{"formula": "cubic Co1 Fe1 In1 Mn1", "sg": "F-43m, #216", "xc": "r2SCAN meta-GGA", "magnetization M [μB/atom]": 1.73}
{"formula": "orthorhombic B4 Co1 Fe3", "sg": "Imm2, #44", "case": "under uniaxial strain of +1% in the [100] direction", "xc": "DFT (PBEsol)", "magnetization M [μB/atom]": 0.53}